DFT results

* Mn(SH)Br (P3m1): r2SCAN+rVV10 formation energy from the elements -0.78 eV/atom